wurtzite GaN (P63mc), Ge on N's site, charge +1, spin 1, about C3v symmetry, nucleus: Ga with 4 N at 1.96 Å, 3.31 Å from the atom with the most spin; DD-PBE0 on HSE06 geometries (remark: the isotropic part lacks core polarization); ⁶⁹Ga isotropic hyperfine coupling -10.9 MHz; axial hyperfine coupling constant b of ⁶⁹Ga (with A∥ = a + 2b) -0.21 MHz
amorphous 4:2:3 indium-gallium-zinc oxide, O atom (bonded to 2 In and 2 Ga at 1.87 to 2.47 Å), undefected host, quenched structure no. 3; r2SCAN (remark: such values missed their lab check; a learned potential made the glass); oxygen-17 quadrupolar coupling C_Q -2.70 MHz; quadrupolar asymmetry parameter η_Q 0.82
aqueous species Ru(H2P2O7)(H2O)5⁺, octahedral, doublet, ligand bound by 1 phosphoryl O, protonated at phosphoryl O ×2; ligand, in any protonation state: pyrophosphate; B3LYP-D4/C-PCM with 12 explicit outer waters; d_av(Ru–O_phosphoryl) 2.018 angstrom; mean Ru–O(water) bond distance 2.059 angstrom; number of H-bonds donated by the solute to the outer waters 9; number of solute–outer water hydrogen bonds with the solute as acceptor 6
zinc blende aluminum phosphide, Sn_Al defect, charge state +1; r2SCAN; Sn off-centering distance d_off 0.00 angstrom
bare Pt(111), reaction Hf(NMe2)4 → C8H23HfN4* + H* (by C-H scission; Hf(NMe2)4 = tetrakis(dimethylamido)hafnium) at a full inhibitor layer of (dimethylamino)trimethylsilane (bound by SiMe3(NMe2) → SiC5H14N* + ½ H2; 1.8 per nm²), 1.67 nm² cell, gas at 10 Pa; transition-state theory on r2SCAN+rVV10 (remark: not checked against measurements; from a constrained structure, not a true saddle; with estimated vibrations); Arrhenius activation energy of the reaction from the adsorbed state at 250 °C 0.48 eV; log10(ν / s⁻¹) of the reaction out of the adsorbed state at 250 °C 9.2; log10 of the forward rate constant from the adsorbed state (s⁻¹) at 250 °C 4.6; log10 k_r (reverse reaction, k_r in s⁻¹) at 250 °C 11.4; log10 of the reaction probability at 250 °C -8.0
the reaction SiBr2Cl2* → SiBrCl2* + Br* on Si-terminated NbSi2(10-12); r2SCAN+rVV10//rev-vdW-DF2 (remark: the same calculation in rev-vdW-DF2 missed its lab check); intrinsic activation energy of the surface step, from the adsorbed reactant 0.40 eV; transition-state energy referenced to the vapor-phase reactant -0.08 eV
vanadium trialuminide (I4/mmm), N_i defect, tetragonal D0_22-ordered, space group I4/mmm (No. 139); r2SCAN (remark: not checked against measurements); formation energy relative to the most stable N site in the extreme Al-rich limit, where a native defect has zero formation energy 0.81 eV; formation energy relative to the most stable N site in the extreme V-rich limit, where a native defect has zero formation energy 0.00 eV; relative formation energy of N (most stable site = 0) at chemical potentials midway between the two limits 0.00 eV
wurtzite-structure GaN containing 16.7 at.% zinc and 16.7 at.% hafnium relative to total cations, (0001)-oriented film at -2% biaxial strain, single Ga32Zn8Hf8N48 special quasirandom structure; r2SCAN+rVV10; effective coordination number of Ga 3.9; average bond distance of Ga to its bonded neighbors 1.936 angstrom; effective coordination number of Zn 3.9; average bond distance of Zn to its bonded neighbors 2.014 angstrom; effective coordination number of Hf 4.0; average bond distance of Hf to its bonded neighbors 2.029 angstrom